Formula & Symmetry & Case & Theory & Remark & Result \\
\hline
GaInBAs3 & Cm, No. 8 & - & PET-MAD-S 1.6 (machine-learned potential) & - & bulk elastic modulus 75 GPa \\
Ga3CuNi2 & P-3m1, No. 164 & - & SCAN & doubtful: it includes the strain energy of another functional's geometry & heat of formation -0.3 eV/atom \\
Cd2Zn3O5 & Cm & +2.4% uniaxial strain along [100] & r2SCAN meta-GGA & - & volume per atom 13 Å3/atom \\
Au2CaBaAsP & C2/m, No. 12 & - & DFT (PBEsol) & - & heat of formation -0.9 eV/atom \\
In2CoPd & Fm-3m, No. 225 & - & DFT (PBEsol) & - & bulk elastic modulus 137 GPa \\
Mg4CsAs3 & P4/mmm, No. 123 & - & DFT (PBEsol) & without LO-TO splitting & highest optical phonon frequency at Γ 308 cm^-1 \\
AgCo3Mo2 & P-6m2, No. 187 & constrained to the Mo2Co3Ni lattice & HSE12 & - & calculated band gap Eg 0.0 eV \\
AuNi2CdN & P4/mmm, No. 123 & - & r2SCAN meta-GGA & - & ρλ along the c-axis 11.21 10⁻¹⁶ Ω m² \\
MoAuZn & P4mm & - & r2SCAN meta-GGA & - & ρλ along the c-axis 14.04 10⁻¹⁶ Ω m² \\
Mn2InGa & P4/mmm & - & DFT (PBEsol) & - & c12 66.24 GPa; c13 94.93 GPa; c33 150.5 GPa; c44 77.25 GPa; largest on-site spin moment 2.583 Bohr magnetons; isotropic Poisson ratio (VRH) 0.285 \\
ZnWN2 & P63/mmc & -2.25% biaxial strain in the (10-10) plane & r2SCAN meta-GGA & - & c 10.55 Å; calculated density 12.01 g/cm^3; mean nearest-neighbour distance 2.109 Å; distance from nitrogen to the closest atom in its first coordination shell 2.101 Å; maximum first-shell bond length around nitrogen 2.178 Å; perpendicular strain ε⊥ along the (10-10) normal 1.410 % \\
Sc2S2Te & Immm, No. 71 & - & DD-r2SCANH & - & calculated Eg^dir 2.250 eV \\